Simulation summary

bare rutile SnO2(110), ordered monolayer of the carboxylic acid C7HF5O2 (R-COOH → RCOO* + H*, R = pentafluorophenyl, H* on a surface anion), 3.11 molecules per nm², 2 per cell by rev-vdW-DF2 (remark: this kind of calculation missed its lab check; sensitive to the slab's thickness; such tilts were far too large) → tail tilt ⟨θ⟩ from the surface normal 21.5 °
α-quartz SiO₂(101̄0) with 7.6 vicinal silanols per nm², etch step (*O)2SiF2 + HCl(g) → (*O)SiClF2 + *OH (HCl breaking the Si-O back bond; once the site has reacted with 1 HF), 1.31 nm² surface cell by rev-vdW-DF2//r²SCAN+rVV10 (remark: not checked against measurements) → energy change on adsorption of the intact reactant (negative if bound) -0.40 eV, product energy minus the sum of the isolated reactant energies 0.28 eV, E(product) − E(separated reactants) at the best site found -0.06 eV
dissociation of adsorbed SiH₂Cl₂ into adsorbed SiH₂Cl and adsorbed Cl on the Si-terminated (101̄2) surface of NbSi₂ precovered with 9.1 Cl per nm², surface cell area 1.53 nm² by harmonic transition-state theory on optB88-vdW//rev-vdW-DF2 (remark: the same calculation in rev-vdW-DF2 missed its lab check on clean surfaces' barriers; the surface itself rearranges; the layer rearranges into a higher form than its reference, and a lower one may exist; an adsorbed state may be short-lived; the layer has a lower arrangement that the search missed; counts from the reactant's rearranged layer; the top may be too high, as its layer is in a higher form than the reactant's; the search may have missed a lower arrangement of the layer; may include a further rebuilding of the surface; only an estimate, as no saddle converged) → log10 of the backward rate constant in site⁻¹ s⁻¹ at 300 °C and unit coverages -4.3
pristine AlN (101̄0) facet, N atom (in C6H16NSi; bonded to 2 C and Si, and to Al of the surface) of reacted SiH3(NiPr2) (split into C6H16NSi (on Al and N) and H (on Al)), adsorbed at an areal density of 1.08/nm² by r²SCAN ΔSCF on r²SCAN+rVV10 geometries (remark: not checked against measurements; other products may be lower) → ΔEB(N 1s) relative to gaseous SiH₃(NiPr₂) (reference N bound to 2 C and Si) 0.97 eV, nitrogen 1s initial-state core-level shift relative to N bonded to 2 C and Si in gaseous SiH₃(NiPr₂) 2.47 eV, screening contribution to the N 1s CLS relative to gas-phase SiH₃(NiPr₂) (N bonded to 2 C and Si) -1.50 eV
rutile (titania), Hᵢ–Ga_Ti complex, charge -1, spin 1/2, about C1 symmetry, nucleus: Ti with 6 O at 1.95 to 2.04 Å, with the most spin by PBEsol on HSE06 geometries (remark: not checked against measurements) → nuclear quadrupole coupling constant CQ of ⁴⁷Ti 0.59 MHz
tungsten (W) [Im3̄m], ordered substitutional alloy with S occupying 1/16 of the W sites, neutral W₁₅S supercell, space group P4mm, uniaxial tension along [100], all other stress components relaxed by r²SCAN (remark: not checked against measurements; the cell distorts with no load, and only one orientation of that was followed; earlier instabilities weren't tested) → tensile σ_ideal (first true-stress peak) 23.3 GPa, critical engineering strain εc at peak tensile stress 11.2 %, ideal tensile strength change (σ_alloy − σ_host)/σ_host -28.0 %
substitutional tin on an molybdenum site in a-Mo₂C, arithmetic mean over sites by PBEsol on r²SCAN geometries (remark: not checked against measurements; a learned potential made the glass; only 2 sites gave a value; sites were chosen for an easy hop of the host's atom) → energy barrier for hopping into an adjacent Mo vacancy 0.57 eV
β-phase Si₃N₄(0001) at coverages of 6.0 NH₂ nm⁻² and 6.0 NH nm⁻², reaction N-SiH2(SiH3)* + NH3 → N-SiH2(NH2)* + SiH4 (co-reactant's ligand exchange; following N-H* + Si3H8 → N-SiH2(SiH3)* + SiH4; the grafted Si is bonded to one NH of the surface), 1.50 nm² supercell by transition-state theory on rev-vdW-DF2//r²SCAN+rVV10 (remark: r2SCAN+rVV10 missed its lab check on barriers) → base-10 logarithm of the forward reaction rate constant (s⁻¹) from the adsorbed complex at 300 °C 1.9, base-10 logarithm of the forward reaction rate constant (s⁻¹) from the adsorbed complex at 400 °C 3.3